When monoclinic Ca<sub>2</sub>PbI<sub>6</sub> [C2/m, #12] is calculated with MS1, the conduction-band effective mass is 0.64 m_e.

When monoclinic SrPb<sub>5</sub>S<sub>6</sub> [C2/m, #12] is calculated with optPBE-vdW (remark: doubtful), the conduction-band effective mass is 0.24 m_e.

We ran r²SCAN+rVV10 on monoclinic AuAs<sub>3</sub>O<sub>8</sub> [C2/m, #12] and found that its conduction-band effective mass is 0.64 m_e.

We ran WC on orthorhombic ScGaAlN<sub>3</sub> [Imm2, #44] and found that its conduction-band effective mass is 0.48 m_e.

We ran DFT-LDA on triclinic Ba<sub>2</sub>Ga<sub>2</sub>Al<sub>2</sub>Se<sub>5</sub>S<sub>3</sub> [P1, #1] and found that its conduction-band effective mass is 0.35 m_e.

When monoclinic K<sub>2</sub>AuCuTe<sub>2</sub> [C2/m, #12] is calculated with DFT-LDA, the conduction-band effective mass is 0.29 m_e.

We ran PBEsol+SOC on Fr2RbH3 [I4/mmm] and found that its conduction-band effective mass is 0.42 m_e.

When rhombohedral ZnHfO<sub>3</sub> [R-3, #148] is calculated with DFT (r2SCAN), the conduction-band effective mass is 0.41 m_e.

We ran r²SCAN+D3(BJ) on tetragonal Fr<sub>2</sub>AsOCl<sub>4</sub>F [I4mm, #107] and found that its conduction-band effective mass is 0.88 m_e.

We ran optB88-vdW on monoclinic LiVS<sub>3</sub> [Cm, #8] and found that its conduction-band effective mass is 1.55 m_e.

We ran r²SCAN+rVV10 on monoclinic Ge<sub>4</sub>F<sub>4</sub>IBr<sub>3</sub> [Cm, #8] and found that its conduction-band effective mass is 0.57 m_e.

When LuNbO4 [Cmc21] is calculated with DFT (PBEsol), the conduction-band effective mass is 1.49 m_e.